Computed values

formula	case	theory	remark	log10 of the uptake rate ratio of W(110) to HfO2 at 250 °C
pair of bare W(110) and, as its reference, amorphous HfO2 with 6.7 OH/nm²	initial uptake of MoO2Cl2 after the inhibitor butanal (100 Pa; a full layer wherever it stays), precursor at 10 Pa	transition-state theory on r²SCAN+rVV10 (no better than guessing on published processes)	this method missed its lab check on sticking probabilities; first steps on ideal surfaces, not a film's selectivity; one patch of a glass that a learned potential made; this approach missed its lab check on selectivity; uptake on HfO2 is rough; uptake on W(110) may be too high	0.0